r2SCAN on r2SCAN+rVV10 geometries predicts that a surface F atom (bonded to Hf; accepting an H bond from O; 0.7 Å below the adsorbate-free surface's top heavy atom; one of 2 alike) beside intact adsorbed HCOOH on amorphous HfO2 with 6.7 F per nm² (coverage 0.84 per nm²) (remark: one small patch, and a learned potential made the glass; the surface is metastable, as it has a lower form; at best metastable, as a reacted form is lower; a bond of the surface opens) has a ground-state Bader charge of F of -0.73 e and a q_Bader(F) with the core hole (hole charge included) of 0.02 e.